Simulation summary

compound  case  functional  remark  result
amorphous Sb0.51S0.49  -  r2SCAN+rVV10  a learned potential made the glass  density 4.539 g/cm³; Young's modulus 21.954 GPa; mean coordination 2.583; mean bond length 2.591 Å; formation energy -0.132 eV/atom
amorphous As5Se67Te28  -  r2SCAN+rVV10  a learned potential made the glass; this method failed its lab check; its conductivities tend to be low  Allen-Feldman thermal conductivity (100 K) 0.127 W/(m K); Allen-Feldman thermal conductivity (150 K) 0.132 W/(m K); Allen-Feldman thermal conductivity (200 K) 0.133 W/(m K); Allen-Feldman thermal conductivity (250 K) 0.134 W/(m K); Allen-Feldman thermal conductivity (400 K) 0.135 W/(m K); Allen-Feldman thermal conductivity (500 K) 0.135 W/(m K)
amorphous In2O3-Ga2O3-ZnO (molar ratio 31.2:31.2:37.5)  -  r2SCAN+rVV10  a learned potential made the glass  harmonic heat capacity (100 K) 0.192 J/(g K); harmonic heat capacity (150 K) 0.278 J/(g K); harmonic heat capacity (200 K) 0.343 J/(g K); harmonic heat capacity (250 K) 0.392 J/(g K); harmonic heat capacity (300 K) 0.427 J/(g K); harmonic heat capacity (400 K) 0.471 J/(g K)
Ni0.63Si0.28Cu0.09 glass  -  r2SCAN meta-GGA  a learned potential made the glass; some cells are partly ordered  density 7.64 g/cm³
amorphous O-Y (40 at.% Y, balance O)  -  r2SCAN+rVV10  a learned potential made the glass  harmonic heat capacity (100 K) 0.192 J/(g K); harmonic heat capacity (150 K) 0.293 J/(g K); harmonic heat capacity (200 K) 0.366 J/(g K); harmonic heat capacity (250 K) 0.415 J/(g K); harmonic heat capacity (300 K) 0.449 J/(g K); harmonic heat capacity (400 K) 0.488 J/(g K)
amorphous Zr2Al2O7  interstitial B, mean over sites, Fermi level at the valence band's top, against α-rhombohedral B  r2SCAN meta-GGA  the same calculation in HSE06 failed its lab check; a learned potential made the glass  formation energy (charge +3) -7.07 eV; formation energy (charge +2) -3.95 eV; formation energy (charge +1) -1.07 eV
amorphous Se0.42Ge0.3Te0.28  -  r2SCAN+rVV10  a learned potential made the glass; this method failed its lab check; its conductivities tend to be low  Allen-Feldman thermal conductivity at 300 K 0.131 W/(m K); thermal diffusivity at 300 K 0.106 mm²/s
amorphous O-Al-Hf (25 at.% Al and 12.5 at.% Hf, balance O)  Cd at the Hf position  HSE06 hybrid DFT  this method missed its lab check; a learned potential made the glass; only 3 of 6 sites gave a value  standard deviation over sites of the vertical level above valence band (charge -2 to -1) 0.16 eV